compound, case, theory, remark, result
polar orthorhombic (Pca21) ZrO2 with Ba on 3.12% of the cation sites and Nb on 6.25% of the cation sites, "stress-free, one quasi-random Zr29Nb2BaO64 cell, single domain, axis 1 the long one and 3 along the polarization as counted from fluorite", PBEsol, not checked against measurements, "piezoelectric strain constant d33 -2.9 pm/V; piezoelectric strain constant d31 -4.0 pm/V; piezoelectric strain constant d32 -3.0 pm/V; piezoelectric strain constant d15 -3.0 pm/V; piezoelectric strain constant d24 12.0 pm/V; substrate-clamped piezoelectric response d33,f along c -5.14 pm/V"
wurtzite Al₀.₇₅Sc₀.₂₅N alloyed with Y at 16.7% of the cation sites, "0 GPa, Al₂₈Sc₁₂Y₈N₄₈ quasirandom supercell, single configuration, one polar domain", LDA, the same calculation in r2SCAN+rVV10 missed its lab check, "piezoelectric strain constant d33 37.7 pm/V; piezoelectric strain constant d31 -14.3 pm/V; piezoelectric strain constant d15 -3.5 pm/V; substrate-clamped piezoelectric response d33,f along c 16.06 pm/V"
wurtzite AlN with Zn on 16.7% of the cation sites and Hf on 16.7% of the cation sites, "stress-free, one quasi-random Al32Zn8Hf8N48 cell, single domain", r²SCAN, the same calculation in r2SCAN+rVV10 missed its lab check, "piezoelectric strain constant d33 11.7 pm/V; piezoelectric strain constant d31 -4.4 pm/V; piezoelectric strain constant d15 -2.9 pm/V; substrate-clamped piezoelectric response d33,f along c 7.64 pm/V"
wurtzite GaN with O on 6.25% of the anion sites and compensating vacancies on 2.08% of the cation sites, "stress-free, Ga47N45O3 cell, single domain", r2SCAN+rVV10, this method missed its lab check, "piezoelectric strain constant d33 2.8 pm/V; piezoelectric strain constant d31 -1.5 pm/V; piezoelectric strain constant d15 -3.6 pm/V; substrate-clamped piezoelectric response d33,f along c 2.01 pm/V"
"La- and Nb-codoped o-ZrO₂ (Pca2₁), La at 12.5% and Nb at 12.5% of the cation sublattice", "σ = 0, Zr₂₄La₄Nb₄O₆₄ SQS (one configuration), monodomain, direction 1 = longest axis, direction 3 = +P defined from the fluorite structure", LDA, "not checked against measurements; uncertain, as one strain is very soft", piezoelectric strain constant d33 -3.1 pm/V; piezoelectric strain constant d31 -5.0 pm/V; piezoelectric strain constant d32 -2.7 pm/V; piezoelectric strain constant d15 -3.2 pm/V; piezoelectric strain constant d24 19.4 pm/V
wurtzite ZnO with Mg on 41.7% of the cation sites, "stress-free, one quasi-random Zn28Mg20O48 cell, single domain", r2SCAN+rVV10, this method missed its lab check, "piezoelectric strain constant d33 16.4 pm/V; piezoelectric strain constant d31 -7.4 pm/V; piezoelectric strain constant d15 -10.7 pm/V; substrate-clamped piezoelectric response d33,f along c 7.90 pm/V"
"Al,Sc-codoped polar orthorhombic (Pca2_1) ZrO₂ with Al on 6.25% and Sc on 6.25% of the cation sites and compensating vacancies on 3.12% of the O sites", "σ = 0, Zr₂₈Al₂Sc₂O₆₂ SQS (one configuration), monodomain, direction 1 = longest axis, direction 3 = +P defined from the fluorite structure", r²SCAN, not checked against measurements; the polar phase is strongly distorted; a more distorted form of the stress-free polar phase is lower, "piezoelectric strain constant d33 -4.8 pm/V; piezoelectric strain constant d31 -0.1 pm/V; piezoelectric strain constant d32 -2.6 pm/V; piezoelectric strain constant d15 -0.6 pm/V; piezoelectric strain constant d24 13.2 pm/V; substrate-clamped piezoelectric response d33,f along c -5.66 pm/V"
Ge-doped polar orthorhombic (Pca2_1) ZrO₂ with Ge on 3.12% of the cation sites and uncompensated vacancies on 1.56% of the O sites, "σ = 0, Zr₃₁GeO₆₃ SQS (one configuration), monodomain, direction 1 = longest axis, direction 3 = +P defined from the fluorite structure", PBEsol, not checked against measurements, "piezoelectric strain constant d33 -3.0 pm/V; piezoelectric strain constant d31 -2.3 pm/V; piezoelectric strain constant d32 -3.5 pm/V; piezoelectric strain constant d15 -5.7 pm/V; piezoelectric strain constant d24 9.7 pm/V; substrate-clamped piezoelectric response d33,f along c -4.82 pm/V"
O-deficient orthorhombic Pca2_1 Hf₀.₂₅Zr₀.₇₅O₂ with uncompensated vacancies on 1.56% of the O sites, "σ = 0, Zr₂₄Hf₈O₆₃ SQS (one configuration), monodomain, direction 1 = longest axis, direction 3 = +P defined from the fluorite structure", r2SCAN+rVV10, not checked against measurements, "piezoelectric strain constant d33 -3.4 pm/V; piezoelectric strain constant d31 -2.0 pm/V; piezoelectric strain constant d32 -2.7 pm/V; piezoelectric strain constant d15 -2.5 pm/V; piezoelectric strain constant d24 7.7 pm/V; substrate-clamped piezoelectric response d33,f along c -4.90 pm/V"
wurtzite Al₀.₇₅Sc₀.₂₅N alloyed with Hf at 8.33% of the metal sites and C at 8.33% of the non-metal sites, "0 GPa, Al₃₂Sc₁₂Hf₄C₄N₄₄ quasirandom supercell, single configuration, one polar domain", r²SCAN, the same calculation in r2SCAN+rVV10 missed its lab check, "piezoelectric strain constant d33 18.1 pm/V; piezoelectric strain constant d31 -6.6 pm/V; piezoelectric strain constant d15 -1.9 pm/V; substrate-clamped piezoelectric response d33,f along c 10.87 pm/V"
wurtzite AlN alloyed with Er at 25% of the cation sites, "0 GPa, Al₃₆Er₁₂N₄₈ quasirandom supercell, single configuration, one polar domain", PBEsol, the same calculation in r2SCAN+rVV10 missed its lab check, "piezoelectric strain constant d33 14.4 pm/V; piezoelectric strain constant d31 -6.0 pm/V; piezoelectric strain constant d15 -4.4 pm/V; substrate-clamped piezoelectric response d33,f along c 8.44 pm/V"
wurtzite Al0.83Sc0.17N with Gd on 4.17% of the cation sites, "stress-free, one quasi-random Al38Sc8Gd2N48 cell, single domain", r²SCAN, the same calculation in r2SCAN+rVV10 missed its lab check, "piezoelectric strain constant d33 10.2 pm/V; piezoelectric strain constant d31 -4.0 pm/V; piezoelectric strain constant d15 -3.1 pm/V; substrate-clamped piezoelectric response d33,f along c 6.63 pm/V"
"Al- and W-codoped o-Hf₀.₅Zr₀.₅O₂ (Pca2₁), Al at 6.25% and W at 3.12% of the cation sublattice", "σ = 0, Zr₁₅Hf₁₄Al₂WO₆₄ SQS (one configuration), monodomain, direction 1 = longest axis, direction 3 = +P defined from the fluorite structure", r2SCAN+rVV10, "not checked against measurements; uncertain, as one strain is very soft", piezoelectric strain constant d33 -2.8 pm/V; piezoelectric strain constant d31 -7.2 pm/V; piezoelectric strain constant d32 -2.3 pm/V; piezoelectric strain constant d15 -6.1 pm/V; piezoelectric strain constant d24 8.7 pm/V
"HfO₂:Nd (Pca2₁, 12.5% cation-site substitution, 3.12% of O sites vacant for charge balance)", "σ = 0, Hf₂₈Nd₄O₆₂ SQS (one configuration), monodomain, direction 1 = longest axis, direction 3 = +P defined from the fluorite structure", r2SCAN+rVV10, not checked against measurements; the polar phase is strongly distorted, "piezoelectric strain constant d33 -0.6 pm/V; piezoelectric strain constant d31 0.2 pm/V; piezoelectric strain constant d32 -1.2 pm/V; piezoelectric strain constant d15 3.9 pm/V; piezoelectric strain constant d24 8.5 pm/V; substrate-clamped piezoelectric response d33,f along c -0.98 pm/V"
"vacancy-compensated, anion-doped Pca2₁ ZrO₂ with N on 3.12% of anion sites and 1.56% of O sites empty", "σ = 0, Zr₃₂O₆₁N₂ simulation cell, monodomain, direction 1 = longest axis, direction 3 = +P defined from the fluorite structure", LDA, not checked against measurements, "piezoelectric strain constant d33 -2.5 pm/V; piezoelectric strain constant d31 -0.2 pm/V; piezoelectric strain constant d32 -2.9 pm/V; piezoelectric strain constant d15 -1.3 pm/V; piezoelectric strain constant d24 9.4 pm/V; substrate-clamped piezoelectric response d33,f along c -3.56 pm/V"
wurtzite AlN with B on 8.33% of the cation sites, "stress-free, one quasi-random Al44B4N48 cell, single domain", HSE06, the same calculation in r2SCAN+rVV10 missed its lab check, "piezoelectric strain constant d33 4.8 pm/V; piezoelectric strain constant d31 -2.0 pm/V; piezoelectric strain constant d15 -2.0 pm/V; substrate-clamped piezoelectric response d33,f along c 3.66 pm/V"
"wurtzite AlN co-doped with 12.5% Mg and 12.5% Hf on the cation sublattice, with the dopants filling adjacent basal planes one after another", "relaxed lattice, Al₃₆Mg₆Hf₆N₄₈ simulation cell, single ferroelectric domain", PBEsol, the same calculation in r2SCAN+rVV10 missed its lab check, "piezoelectric strain constant d33 6.8 pm/V; piezoelectric strain constant d31 -2.9 pm/V; piezoelectric strain constant d15 -5.9 pm/V; substrate-clamped piezoelectric response d33,f along c 4.67 pm/V"
wurtzite AlN with Mg on 25% of the cation sites and Zr on 25% of the cation sites, "stress-free, one quasi-random Al24Mg12Zr12N48 cell, single domain", LDA, the same calculation in r2SCAN+rVV10 missed its lab check, "piezoelectric strain constant d33 68.2 pm/V; piezoelectric strain constant d31 -24.3 pm/V; piezoelectric strain constant d15 -2.9 pm/V; substrate-clamped piezoelectric response d33,f along c 24.36 pm/V"
"La,Ga-codoped polar orthorhombic (Pca2_1) ZrO₂ with La on 6.25% and Ga on 6.25% of the cation sites and compensating vacancies on 3.12% of the O sites", "σ = 0, Zr₂₈La₂Ga₂O₆₂ SQS (one configuration), monodomain, direction 1 = longest axis, direction 3 = +P defined from the fluorite structure", r²SCAN, not checked against measurements; the polar phase is strongly distorted, "piezoelectric strain constant d33 0.2 pm/V; piezoelectric strain constant d31 7.2 pm/V; piezoelectric strain constant d32 -10.3 pm/V; piezoelectric strain constant d15 -1.9 pm/V; piezoelectric strain constant d24 19.8 pm/V; substrate-clamped piezoelectric response d33,f along c -1.92 pm/V"
wurtzite GaN alloyed with B at 25% of the cation sites, "0 GPa, Ga₃₆B₁₂N₄₈ quasirandom supercell, single configuration, one polar domain", LDA, the same calculation in r2SCAN+rVV10 missed its lab check, "piezoelectric strain constant d33 0.6 pm/V; piezoelectric strain constant d31 -0.9 pm/V; piezoelectric strain constant d15 -2.0 pm/V; substrate-clamped piezoelectric response d33,f along c 0.16 pm/V"
wurtzite Ga0.75Sc0.25N with Y on 4.17% of the cation sites, "stress-free, one quasi-random Ga34Sc12Y2N48 cell, single domain", HSE06, the same calculation in r2SCAN+rVV10 missed its lab check, "piezoelectric strain constant d33 10.4 pm/V; piezoelectric strain constant d31 -4.1 pm/V; piezoelectric strain constant d15 -3.3 pm/V; substrate-clamped piezoelectric response d33,f along c 6.57 pm/V"
wurtzite AlN with B on 2.08% of the cation sites, "stress-free, one quasi-random Al47BN48 cell, single domain", HSE06, the same calculation in r2SCAN+rVV10 missed its lab check, "piezoelectric strain constant d33 5.2 pm/V; piezoelectric strain constant d31 -2.1 pm/V; piezoelectric strain constant d15 -2.5 pm/V; substrate-clamped piezoelectric response d33,f along c 3.94 pm/V"
"Ca- and Nb-codoped o-ZrO₂ (Pca2₁), Ca at 3.12% and Nb at 6.25% of the cation sublattice", "σ = 0, Zr₂₉Nb₂CaO₆₄ SQS (one configuration), monodomain, direction 1 = longest axis, direction 3 = +P defined from the fluorite structure", HSE06, not checked against measurements, "piezoelectric strain constant d33 -1.5 pm/V; piezoelectric strain constant d31 -5.8 pm/V; piezoelectric strain constant d32 -2.6 pm/V; piezoelectric strain constant d15 -4.4 pm/V; piezoelectric strain constant d24 8.3 pm/V; substrate-clamped piezoelectric response d33,f along c -3.74 pm/V"
wurtzite GaN alloyed with Sb at 33.3% of the cation sites, "0 GPa, Ga₃₂Sb₁₆N₄₈ quasirandom supercell, single configuration, one polar domain", LDA, the same calculation in r2SCAN+rVV10 missed its lab check; functionals disagree widely, "piezoelectric strain constant d33 -3.0 pm/V; substrate-clamped piezoelectric response d33,f along c -4.10 pm/V"